Crystal  System  Theory  Remark  Result
amorphous In-Ga-Zn oxide (In:Ga:Zn = 2:1:2)  Zn atom (bonded to 4 O at 1.87 to 2.16 Å), defect-free, quenched sample 2  r²SCAN with semicore states  such values missed their lab check; a learned potential made the glass  quadrupole coupling C_Q of ⁶⁷Zn 34.0 MHz
InGaZnO4 in a low-density amorphous state at 5.53 g/cm³  In atom (neighbours O at 2.07, 2.09, 2.13, 2.14 and 2.24 Å; nearest metal In at 3.01 Å; 5.65 Å from the defect) at an O vacancy (charge +1; the missing O was bonded to 3 In; nearest metals In at 1.9 Å, In at 2.0 Å, In at 2.6 Å, Ga at 2.9 Å and In at 3.1 Å)  HSE06 on r²SCAN geometries  a learned potential made the glass; this form is never the stable one in HSE06  net s spin on the atom (in its PAW sphere) 0.001 electrons; net p spin on the atom (in its PAW sphere) 0.000 electrons; net d spin on the atom (in its PAW sphere) 0.001 electrons
clean Cu(111)  reaction Ru(tmm)(CO)3 → Ru(tmm)(CO)2* + CO* (Ru(tmm)(CO)3 = tricarbonyl(trimethylenemethane)ruthenium) at a full inhibitor layer of diethyl sulfide (bound by Et2S → C4H9S* + ½ H2; 2.7 per nm²), 1.48 nm² surface unit cell  optB88-vdW//r²SCAN+rVV10  not checked against measurements; the inhibitors move aside, over an unknown barrier  reaction energy (from the separated reactants to the adsorbed products) 0.75 eV
2-atom In cluster on Ru(0001), with a full layer of H in fcc hollows  most stable configuration found, no reaction with the surface  RPBE  the same calculation in r2SCAN+rVV10 missed its lab check  binding energy per atom against isolated adatoms (positive if bound) -0.04 eV; energy to detach one atom as an isolated adatom -0.08 eV; binding energy per atom against free atoms (positive if bound) 1.86 eV
capture of a free electron by vapor-phase In(OH)2 with dissociation to In(OH)⁻ + OH  -  ωB97M-V//ωB97X-D3(BJ)  not checked against measurements  thermochemical threshold energy at 0 K 1.68 eV
a-TiO2 with an OH site density of 4.1 sites/nm²  HfCl4 adsorbed on a full inhibitor layer of 3-hexyne (bound by hexyne + H* → C6H11*; 2.7 per nm²), 1.46 nm² surface unit cell  transition-state theory on rev-vdW-DF2//r²SCAN+rVV10  not checked against measurements; one patch of a glass that a learned potential made; with estimated vibrations  Arrhenius activation energy of molecular desorption (250 °C) 1.58 eV; log10 of the rate constant of molecular desorption in s⁻¹ (150 °C) -1.0; log10 of the rate constant of molecular desorption in s⁻¹ (250 °C) 2.6; log10 of the rate constant of molecular desorption in s⁻¹ (350 °C) 5.1
the reaction SiO* → O* + Si* on Co/Si-terminated CoSi(100)  -  optB88-vdW//rev-vdW-DF2  the same calculation in rev-vdW-DF2 missed its lab check  activation barrier from the adsorbed reactant 0.56 eV; energy of the transition state relative to the gas-phase reactant -1.85 eV
the gas-phase reaction Sn(dmamp)2 + NH3 → Sn(NH2)(dmamp) + Hdmamp  dmamp: 1-dimethylamino-2-methyl-2-propoxo  r²SCAN-D4//PBE0-D3(BJ)  not checked against measurements  reaction enthalpy at 298 K 82.6 kJ/mol